DFT results

1. Ti3V2N4 (No. 12): DFT (r2SCAN) (remark: metallic, and in good metals electrons carry most of the heat) bulk-to-shear modulus ratio 1.57, longitudinal acoustic velocity 9.23 km/s, transverse acoustic velocity 5.42 km/s, v_m 6.01 km/s, Debye temperature T_D 831 K, lower limit of lattice thermal conductivity 2.4 W m⁻¹ K⁻¹
2. Ba3MgZn (Cmcm): DFT (r2SCAN) (remark: metallic, and in good metals electrons carry most of the heat) bulk-to-shear modulus ratio 1.45, longitudinal acoustic velocity 2.62 km/s, transverse acoustic velocity 1.57 km/s, v_m 1.74 km/s, Debye temperature T_D 147 K, lower limit of lattice thermal conductivity 0.26 W m⁻¹ K⁻¹
3. CaP2O6 (P21/c): DFT (r2SCAN) bulk-to-shear modulus ratio 1.67, longitudinal acoustic velocity 5.96 km/s, transverse acoustic velocity 3.44 km/s, v_m 3.82 km/s, Debye temperature T_D 486 K, lower limit of lattice thermal conductivity 1.3 W m⁻¹ K⁻¹
4. C24H28Nd2O26 (No. 2): r²SCAN+rVV10 bulk-to-shear modulus ratio 2.32, longitudinal acoustic velocity 4.78 km/s, transverse acoustic velocity 2.50 km/s, v_m 2.80 km/s, Debye temperature T_D 394 K, lower limit of lattice thermal conductivity 1.2 W m⁻¹ K⁻¹
5. La2Ni2Sn (No. 65): DFT (r2SCAN) (remark: metallic, and in good metals electrons carry most of the heat) bulk-to-shear modulus ratio 3.60, longitudinal acoustic velocity 3.60 km/s, transverse acoustic velocity 1.62 km/s, v_m 1.83 km/s, Debye temperature T_D 191 K, lower limit of lattice thermal conductivity 0.47 W m⁻¹ K⁻¹
6. TcC3O3Cl (No. 217): r²SCAN+rVV10 bulk-to-shear modulus ratio 1.81, longitudinal acoustic velocity 3.02 km/s, transverse acoustic velocity 1.70 km/s, v_m 1.89 km/s, Debye temperature T_D 223 K, lower limit of lattice thermal conductivity 0.56 W m⁻¹ K⁻¹
7. Ti6WZn5 (Cmmm): DFT (r2SCAN) (remark: metallic, and in good metals electrons carry most of the heat) bulk-to-shear modulus ratio 2.33, longitudinal acoustic velocity 5.34 km/s, transverse acoustic velocity 2.79 km/s, v_m 3.12 km/s, Debye temperature T_D 373 K, lower limit of lattice thermal conductivity 0.98 W m⁻¹ K⁻¹
8. Ag2MnGeS4 (No. 82): DFT (r2SCAN) bulk-to-shear modulus ratio 3.92, longitudinal acoustic velocity 4.31 km/s, transverse acoustic velocity 1.88 km/s, v_m 2.12 km/s, Debye temperature T_D 225 K, lower limit of lattice thermal conductivity 0.57 W m⁻¹ K⁻¹
9. Mg4HfAu5 (No. 123): DFT (r2SCAN) (remark: metallic, and in good metals electrons carry most of the heat) bulk-to-shear modulus ratio 2.76, longitudinal acoustic velocity 3.54 km/s, transverse acoustic velocity 1.75 km/s, v_m 1.97 km/s, Debye temperature T_D 224 K, lower limit of lattice thermal conductivity 0.57 W m⁻¹ K⁻¹
10. NiRh4ZnGa2 (No. 123): DFT (r2SCAN) (remark: metallic, and in good metals electrons carry most of the heat) bulk-to-shear modulus ratio 2.23, longitudinal acoustic velocity 5.68 km/s, transverse acoustic velocity 3.01 km/s, v_m 3.36 km/s, Debye temperature T_D 424 K, lower limit of lattice thermal conductivity 1.2 W m⁻¹ K⁻¹
11. TiNbIr2 (P4/mmm): DFT (r2SCAN) (remark: metallic, and in good metals electrons carry most of the heat) bulk-to-shear modulus ratio 2.31, longitudinal acoustic velocity 5.38 km/s, transverse acoustic velocity 2.82 km/s, v_m 3.15 km/s, Debye temperature T_D 377 K, lower limit of lattice thermal conductivity 0.99 W m⁻¹ K⁻¹
12. Y6IrO12 (R-3): DFT (r2SCAN) bulk-to-shear modulus ratio 2.17, longitudinal acoustic velocity 6.49 km/s, transverse acoustic velocity 3.47 km/s, v_m 3.88 km/s, Debye temperature T_D 485 K, lower limit of lattice thermal conductivity 1.3 W m⁻¹ K⁻¹
13. SrMg9Ga2 (No. 141): DFT (r2SCAN) (remark: metallic, and in good metals electrons carry most of the heat) bulk-to-shear modulus ratio 1.76, longitudinal acoustic velocity 5.13 km/s, transverse acoustic velocity 2.91 km/s, v_m 3.24 km/s, Debye temperature T_D 338 K, lower limit of lattice thermal conductivity 0.75 W m⁻¹ K⁻¹
14. Sr2NiPt3Si4 (P-4m2): DFT (r2SCAN) (remark: metallic, and in good metals electrons carry most of the heat) bulk-to-shear modulus ratio 2.53, longitudinal acoustic velocity 4.59 km/s, transverse acoustic velocity 2.34 km/s, v_m 2.62 km/s, Debye temperature T_D 298 K, lower limit of lattice thermal conductivity 0.75 W m⁻¹ K⁻¹
15. Cs2ZnI4 (cesium tetraiodozincate) (No. 62): r²SCAN+rVV10 bulk-to-shear modulus ratio 2.56, longitudinal acoustic velocity 2.04 km/s, transverse acoustic velocity 1.03 km/s, v_m 1.16 km/s, Debye temperature T_D 97 K, lower limit of lattice thermal conductivity 0.18 W m⁻¹ K⁻¹
16. CaTi2O5 (Pbam): DFT (r2SCAN) bulk-to-shear modulus ratio 2.06, longitudinal acoustic velocity 7.86 km/s, transverse acoustic velocity 4.27 km/s, v_m 4.77 km/s, Debye temperature T_D 623 K, lower limit of lattice thermal conductivity 1.8 W m⁻¹ K⁻¹
17. CaLaSb4 (No. 65): r²SCAN+rVV10 (remark: metallic, and in good metals electrons carry most of the heat) bulk-to-shear modulus ratio 2.29, longitudinal acoustic velocity 3.83 km/s, transverse acoustic velocity 2.01 km/s, v_m 2.25 km/s, Debye temperature T_D 209 K, lower limit of lattice thermal conductivity 0.43 W m⁻¹ K⁻¹
18. Mg3In4Sn (No. 12): DFT (r2SCAN) (remark: metallic, and in good metals electrons carry most of the heat) bulk-to-shear modulus ratio 4.44, longitudinal acoustic velocity 3.28 km/s, transverse acoustic velocity 1.36 km/s, v_m 1.54 km/s, Debye temperature T_D 160 K, lower limit of lattice thermal conductivity 0.40 W m⁻¹ K⁻¹
19. Hf3Ag4 (No. 139): DFT (r2SCAN) (remark: metallic, and in good metals electrons carry most of the heat) bulk-to-shear modulus ratio 2.37, longitudinal acoustic velocity 4.09 km/s, transverse acoustic velocity 2.12 km/s, v_m 2.38 km/s, Debye temperature T_D 266 K, lower limit of lattice thermal conductivity 0.65 W m⁻¹ K⁻¹
20. Ca8ZnGa2 (No. 12): DFT (r2SCAN) (remark: metallic, and in good metals electrons carry most of the heat) bulk-to-shear modulus ratio 1.48, longitudinal acoustic velocity 4.42 km/s, transverse acoustic velocity 2.63 km/s, v_m 2.92 km/s, Debye temperature T_D 276 K, lower limit of lattice thermal conductivity 0.54 W m⁻¹ K⁻¹
21. C12H8CdN10S2 (No. 41): r²SCAN+rVV10 bulk-to-shear modulus ratio 1.94, longitudinal acoustic velocity 3.62 km/s, transverse acoustic velocity 2.00 km/s, v_m 2.23 km/s, Debye temperature T_D 288 K, lower limit of lattice thermal conductivity 0.80 W m⁻¹ K⁻¹
22. C6H6BrCdNO3 (No. 2): r²SCAN+rVV10 bulk-to-shear modulus ratio 2.95, longitudinal acoustic velocity 3.18 km/s, transverse acoustic velocity 1.53 km/s, v_m 1.73 km/s, Debye temperature T_D 226 K, lower limit of lattice thermal conductivity 0.67 W m⁻¹ K⁻¹
23. Sc3Fe7B2 (R-3m): DFT (r2SCAN) (remark: metallic, and in good metals electrons carry most of the heat) bulk-to-shear modulus ratio 1.64, longitudinal acoustic velocity 6.66 km/s, transverse acoustic velocity 3.86 km/s, v_m 4.29 km/s, Debye temperature T_D 547 K, lower limit of lattice thermal conductivity 1.5 W m⁻¹ K⁻¹
24. ScHfCu6 (No. 25): DFT (r2SCAN) (remark: metallic, and in good metals electrons carry most of the heat) bulk-to-shear modulus ratio 3.22, longitudinal acoustic velocity 4.61 km/s, transverse acoustic velocity 2.16 km/s, v_m 2.43 km/s, Debye temperature T_D 301 K, lower limit of lattice thermal conductivity 0.86 W m⁻¹ K⁻¹
25. Ag3Sc3HfS8 (No. 12): DFT (r2SCAN) bulk-to-shear modulus ratio 2.34, longitudinal acoustic velocity 3.49 km/s, transverse acoustic velocity 1.82 km/s, v_m 2.04 km/s, Debye temperature T_D 219 K, lower limit of lattice thermal conductivity 0.52 W m⁻¹ K⁻¹
26. Ca2CuNiN2 (Pmmm): DFT (r2SCAN) (remark: metallic, and in good metals electrons carry most of the heat) bulk-to-shear modulus ratio 1.94, longitudinal acoustic velocity 6.56 km/s, transverse acoustic velocity 3.62 km/s, v_m 4.04 km/s, Debye temperature T_D 489 K, lower limit of lattice thermal conductivity 1.3 W m⁻¹ K⁻¹
27. CuSeO4 (copper selenate) (No. 62): DFT (r2SCAN) bulk-to-shear modulus ratio 2.10, longitudinal acoustic velocity 4.70 km/s, transverse acoustic velocity 2.54 km/s, v_m 2.83 km/s, Debye temperature T_D 364 K, lower limit of lattice thermal conductivity 1.0 W m⁻¹ K⁻¹
28. BaPdScSe3 (Pnma): r²SCAN+rVV10 (remark: metallic, and in good metals electrons carry most of the heat) bulk-to-shear modulus ratio 1.97, longitudinal acoustic velocity 3.86 km/s, transverse acoustic velocity 2.12 km/s, v_m 2.37 km/s, Debye temperature T_D 242 K, lower limit of lattice thermal conductivity 0.53 W m⁻¹ K⁻¹
29. La6ScGe2S14 (No. 143): DFT (r2SCAN) (remark: metallic, and in good metals electrons carry most of the heat) bulk-to-shear modulus ratio 2.07, longitudinal acoustic velocity 4.82 km/s, transverse acoustic velocity 2.61 km/s, v_m 2.92 km/s, Debye temperature T_D 301 K, lower limit of lattice thermal conductivity 0.67 W m⁻¹ K⁻¹
30. ZrRh4Al5 (No. 123): DFT (r2SCAN) (remark: metallic, and in good metals electrons carry most of the heat) bulk-to-shear modulus ratio 1.79, longitudinal acoustic velocity 6.51 km/s, transverse acoustic velocity 3.68 km/s, v_m 4.09 km/s, Debye temperature T_D 502 K, lower limit of lattice thermal conductivity 1.3 W m⁻¹ K⁻¹
31. Ba3Fe2RhO9 (No. 186): r²SCAN+U bulk-to-shear modulus ratio 1.93, longitudinal acoustic velocity 5.73 km/s, transverse acoustic velocity 3.17 km/s, v_m 3.54 km/s, Debye temperature T_D 443 K, lower limit of lattice thermal conductivity 1.2 W m⁻¹ K⁻¹
32. NiPt8Al2 (C2/m): DFT (r2SCAN) (remark: metallic, and in good metals electrons carry most of the heat) bulk-to-shear modulus ratio 3.38, longitudinal acoustic velocity 4.31 km/s, transverse acoustic velocity 1.98 km/s, v_m 2.24 km/s, Debye temperature T_D 272 K, lower limit of lattice thermal conductivity 0.77 W m⁻¹ K⁻¹